{"formula": "SrTiSn3(11-20) slab", "sg": "P63/mmc", "case": "3.5 Å slab", "xc": "r2SCAN+SOC", "work function [eV]": 4.3}
{"formula": "Ta5VMo4(110) slab", "sg": "P4/mmm", "case": "9.0 Å slab", "xc": "DFT-r2SCAN", "work function [eV]": 4.7}
{"formula": "Rb2NbCl6(111) slab", "sg": "Fm-3m", "case": "17.2 Å slab", "xc": "DFT-r2SCAN", "work function [eV]": 4.0}
{"formula": "Fe3Sn", "case": "(10-10) film, about 9 Å thick, with Ge for the outermost Sn", "xc": "DFT-PBEsol", "work function [eV]": 4.7}
{"formula": "Y2ScGe2", "sg": "P4/mbm", "case": "(100) surface, 3.6 Å film", "xc": "DFT-PBEsol", "work function [eV]": 3.1}
{"formula": "Co2Pd2Ni(110) slab", "sg": "I4mm", "case": "7.4 Å slab", "xc": "DFT-HSE06", "work function [eV]": 4.5}
{"formula": "Fe2Pt2PdNi2", "sg": "C2/m", "case": "(100) surface, 8.1 Å film", "xc": "r2SCAN+rVV10", "work function [eV]": 4.6}
{"formula": "ScCuIn(10-10) slab", "sg": "P-62m", "case": "6.3 Å slab", "xc": "vdW-DF2", "work function [eV]": 4.1}